Simulation summary

crystal & system & functional & Bader charge of the reacting Cu atom at the transition state [e] & Bader charge of the reacting O atom at the transition state [e] & Bader charge of the reacting H atom at the transition state [e] \\
\hline
clean Cu(111) surface & reaction BuPO3H2 → O2P(OH)Bu* + H* (by O-H scission; BuPO3H2 = butylphosphonic acid), A = 1.48 nm² per cell & r²SCAN+rVV10 & 0.02 & -1.43 & 0.10 \\